Computed values

- trirutile ZnSb2O6: DFT (r2SCAN) enthalpy of formation -1.60 eV/atom